DFT results

- Lu5IrPb2 (I4/mcm): r2SCAN (remark: the magnetic order is undecided) net spin moment 0.0 μB per atom